{"formula": "CaF2 (calcium difluoride)", "sg": "Fm-3m", "case": "La–vacancy defect pair (La_Ca–V_Ca), lowest-energy structure taken separately for each charge", "xc": "HSEsol", "remark": "not checked against measurements", "(0/1-) level relative to the valence band maximum [eV]": 1.46, "∂(ε(0/-1) − E_VBM)/∂P [meV/GPa]": 33, "pressure coefficient of the energy separation from the (0/-1) level up to the CBM [meV/GPa]": 36}
{"formula": "HfZrO4 (hafnium zirconate)", "sg": "Pc", "case": "La–W defect pair (La_Zr–W_Hf), ordered alloy, lowest-energy configuration for each charge state", "xc": "DD-r2SCAN", "remark": "not checked against measurements", "(1+/0) level relative to the valence band maximum [eV]": 3.46, "∂(ε(+1/0) − E_VBM)/∂P [meV/GPa]": -1, "pressure coefficient of the energy separation from the (+1/0) level up to the CBM [meV/GPa]": 15}
{"formula": "diamond cubic elemental silicon", "case": "Se–vacancy defect pair (Se_Si–V_Si), lowest-energy structure taken separately for each charge", "xc": "DFT (r2SCAN)", "remark": "the spin is unsure; one charge would lose its carrier to a band", "(0/1-) level relative to the valence band maximum [eV]": 0.83, "∂(ε(0/-1) − E_VBM)/∂P [meV/GPa]": -27, "pressure coefficient of the energy separation from the (0/-1) level up to the CBM [meV/GPa]": 9}
{"formula": "wurtzite AlN", "sg": "P63mc", "case": "O on N's site next to interstitial H, net spin 1 μB at charge +1 and 0 μB at charge 0", "xc": "DD-r2SCAN", "remark": "one charge is never the lowest (negative U)", "(1+/0) level relative to the valence band maximum [eV]": 1.95, "(1+/0) level's depth below the conduction band minimum [eV]": 4.69}
{"formula": "InGaZnO4", "sg": "P2/m", "case": "Li on Zn's site next to Li on Zn's site, with its cations ordered, net spin 1 μB at charge -1 and 0 μB at charge -2", "xc": "hybrid DFT (HSE06)", "remark": "the pair isn't bound at some charges", "(1-/2-) level relative to the valence band maximum [eV]": 1.25, "(1-/2-) level's depth below the conduction band minimum [eV]": 1.77}
{"formula": "MgZn7Se8", "sg": "F-43m", "case": "Ru on Zn's site, an ordered alloy, on the 4b site with 4 Se neighbours at a mean 2.47 Å", "xc": "DD-RSH-CAM", "remark": "less sure for a partly filled d or f shell", "(0/1-) level relative to the valence band maximum [eV]": 2.35, "(0/1-) level's depth below the conduction band minimum [eV]": 0.85}
{"formula": "c-boron nitride", "case": "C–Mg defect pair (C_N–Mg_B), lowest-energy structure taken separately for each charge", "xc": "DFT (r2SCAN)", "remark": "one charge would lose its carrier to a band; not checked against measurements", "(1+/0) level relative to the valence band maximum [eV]": -0.39, "∂(ε(+1/0) − E_VBM)/∂P [meV/GPa]": -5, "pressure coefficient of the energy separation from the (+1/0) level up to the CBM [meV/GPa]": 8}
{"formula": "monoclinic zirconium oxide", "sg": "P21/c", "case": "Nb–Si defect pair (Nb_Zr–Si_Zr), lowest-energy structure taken separately for each charge", "xc": "DD-r2SCAN", "remark": "its two charges lie on unlike sites or axes; not checked against measurements", "(0/1-) level relative to the valence band maximum [eV]": 4.79, "∂(ε(0/-1) − E_VBM)/∂P [meV/GPa]": 24, "pressure coefficient of the energy separation from the (0/-1) level up to the CBM [meV/GPa]": -22}
{"formula": "tetragonal SrTiO3", "sg": "I4/mcm", "case": "Co on Ti's site, net spin 4 μB at charge -1 and 3 μB at charge -2", "xc": "DFT (r2SCAN)", "remark": "the spin is unsure; a lower electronic state was found; depends on the cell's size; may include a distortion of the host itself; this method missed its lab check", "(1-/2-) level relative to the valence band maximum [eV]": 1.35, "(1-/2-) level's depth below the conduction band minimum [eV]": 0.95}
{"formula": "extra cobalt atom in CH2-bridged organosilicate glass (SiCOH) with a CH2 bridge fraction of 0.25", "case": "energetically preferred site of each cell, arithmetic mean over cells", "xc": "r2SCAN+rVV10 on r2SCAN geometries", "remark": "not checked against measurements; the glass is a bond-switching model", "(2+/1+) level relative to the valence band maximum [eV]": 0.71, "(1+/0) level relative to the valence band maximum [eV]": 2.85, "(0/1-) level relative to the valence band maximum [eV]": 3.93}
{"formula": "Si2CN4 (silicon carbodiimide nitride)", "sg": "Aea2", "case": "Mo at the C position (Mo_C)", "xc": "r2SCAN with HSE06 band edges", "remark": "less sure for a partly filled d or f shell; the host's gap may be too narrow", "(2+/1+) level relative to the valence band maximum [eV]": 1.59, "(2+/1+) level's depth below the conduction band minimum [eV]": 4.18, "(1+/0) level relative to the valence band maximum [eV]": 2.71, "(1+/0) level's depth below the conduction band minimum [eV]": 3.06, "(0/1-) level relative to the valence band maximum [eV]": 2.99, "(0/1-) level's depth below the conduction band minimum [eV]": 2.78}
{"formula": "an extra Ag atom in amorphous Ta2O5", "case": "mean over cells' lowest sites", "xc": "r2SCAN+rVV10 on r2SCAN geometries", "remark": "not checked against measurements; a learned potential made the glass; charge or spin leaves the guest in some cells; a charge between them is left out, as it didn't stay on the guest", "(1+/1-) level relative to the valence band maximum [eV]": 3.49}